Computed values

Hg3ReO6 (space group P-1) was studied in r2SCAN+rVV10, where its formation energy equals -1.00 eV per atom. RbFeZnAs2 (space group I-4m2) was studied in r2SCAN linear response, Monte Carlo, where its Néel temperature by linear response equals 594 K. rhombohedral barium titanate was studied in DFT (r2SCAN), where its density equals 5.94 g/cm³, its energy above competing phases equals -41 meV/atom and its cohesive energy equals 6.46 eV/atom. As measured, BaTiO3 (phase not stated) has a density of 6.02 g/cm³ (with 0.45 wt% Fe2O3). Within DFT (r2SCAN), Co₃Cu₂Th (space group P6/mmm, no. 191) (remark: the magnetic order is undecided) is found to have a largest atomic moment of 1.57 μB, a magnetisation of 0.47 T, a size of the spin polarisation at Fermi level of 38 % and a lead of parallel spins over the best other order of 0.0 meV per magnetic atom.